orthorhombic CoFeB2 (Pmc2_1, orthorhombic) was studied in OFR2, where its net spin moment equals 0.26 μB per atom. Ru2Ag3AuO10 (Pmm2) was studied in rev-vdW-DF2, where its net spin moment equals 0.02 μB per atom. tetragonal Ga3Mn (P4_2/mnm, tetragonal) was studied in PBEsol+SOC, where its net spin moment equals 0.25 μB per atom. orthorhombic UO2Br (Cmcm, orthorhombic) was studied in LDA+U+SOC, where its net spin moment equals 0.18 μB per atom. Within PBEsol+SOC, a (010) surface slab of PtIr2 (approximately 12 Å thick, with Co on the outermost Ir sites) is found to have a net spin moment of 0.33 μB per atom. the trigonal Ni2Co3Fe(11-20) surface (P3m1, trigonal) (4.9 Å slab) was studied in DFT-r2SCAN, where its net spin moment equals 1.74 μB per atom. A (110)-oriented surface of cubic AmP (americium phosphide) (Fm-3m, cubic) (11.9 Å slab) was studied in HISS, where its net spin moment equals 3.00 μB per atom. the orthorhombic Mn2MoB4(100) surface (Immm, orthorhombic) (6.0 Å slab) was studied in BEEF-vdW, where its net spin moment equals 0.61 μB per atom. Within DFT (LDA), the (001) surface of RhAg2F8 (C2/m) (8.7 Å film) is found to have a net spin moment of 0.13 μB per atom. cubic Pt6CoFe (Fm-3m, cubic) was studied in PBEsol+SOC, where its net spin moment equals 0.87 μB per atom. the monoclinic MnCrY2O6(010) surface (P2_1/c, monoclinic) (5.6 Å slab) was studied in DFT-r2SCAN (remark: not the ground state), where its net spin moment equals 0.70 μB per atom. cubic MnCs2I6 (Fm-3m, cubic) was studied in DFT-PBEsol, where its net spin moment equals 0.34 μB per atom. the tetragonal CuNi(001) surface (I4_1/amd, tetragonal) (12.2 Å slab) was studied in DFT-PBEsol, where its net spin moment equals 0.14 μB per atom. Within PBEsol+SOC, tetragonal MnScGe (P4/nmm, tetragonal) is found to have a net spin moment of 0.71 μB per atom. the tetragonal Pt4CoFe3(110) surface (P4/mmm, tetragonal) (3.8 Å slab) was studied in HISS (remark: doubtful: the cells may be in different spin or electronic states, so their differences needn't come from the stated change), where its net spin moment equals 1.77 μB per atom. L21 GaCo2Ta was studied in BEEF-vdW, where its net spin moment equals 0.50 μB per atom.